r2SCAN+rVV10 gives the etch step (*O)3Si(OH) + HF(g) + NH3(g) → (*O)2SiF(OH) + *OH + NH3(g) (HF breaking the Si-O back bond, with NH3 as the proton's relay) on amorphous SiO2 with 4.1 OH per nm² (at a site where one Si atom starts bonded to O at 1.60, O at 1.63, O at 1.64, O at 1.64 Å, 1.45 nm² cell) (remark: this method missed its lab check on barriers; a higher saddle may lie on the way; one patch of a glass that a learned potential made; one site of one small amorphous model; the saddle covers only a later part of the step; the saddle covers only part of the step; the surface is metastable, as it has a lower form) a reverse barrier height referenced to the adsorbed products of 0.58 eV.
rev-vdW-DF2//r2SCAN+rVV10 gives the reaction Ge2H6(g) + Cl* → GeH3* + GeH3Cl(g) (exchange with a surface group; the two bonds swap partners) at a surface Si atom on Cl-covered Si(001)-2×1 (2.36 nm² cell) (remark: not checked against measurements; other bonds change too; the product isn't quite the equation's) an E_b,rev referenced to the adsorbed products of 0.59 eV.